DFT results

Compound & System & Functional & Normal stress at 0% elongation [GPa] & Normal stress at 3% elongation [GPa] & Normal stress at 6% elongation [GPa] & Normal stress at 9% elongation [GPa] & Normal stress at 12% elongation [GPa] & Normal stress at 15% elongation [GPa] \\
\hline
a perfect crystal of fcc Cu & pulled normal to (553) at 0 K with the lateral lattice held and no shear, in its smallest cell, which allows no slip, tension positive & GGA-PBEsol & 0.0 & 7.1 & 12.7 & 17.1 & 20.3 & 22.6 \\